Simulation summary

YScInN3 (space group #156) | PET-OMat-S (machine-learned potential) | shear modulus (Hill average) 91.63 GPa | Young's modulus (Hill average) 231.3 GPa | elastic constant C11 315.8 GPa | elastic constant C12 99.36 GPa | elastic constant C13 80.85 GPa | elastic constant C33 306.1 GPa
MoWSb2 (space group #164) | PBE | density of states at the Fermi level 0.464 states/eV per atom